Calculated properties

polar orthorhombic (Pca21) Hf0.5Zr0.5O2 with Y on 9.38% of the cation sites and V on 9.38% of the cation sites (stress-free, one quasi-random Hf13Zr13Y3V3O64 cell, single domain, axis 1 the long one and 3 along the polarization as counted from fluorite) was studied in r2SCAN+rVV10 (remark: not checked against measurements; the polar phase is strongly distorted; functionals disagree widely), where its piezoelectric constant e33 equals -1.92 C/m².